DFT results

formula; symmetry; theory; density ρ [g/cc]; E_compound − E_competing phases [meV/atom]; cohesive energy [eV/atom]; total density of states (TDOS) at EF [per eV per atom]
Ra3Ga5; P63/mmc; r2SCAN; 7.14; 43; 2.72; 0.36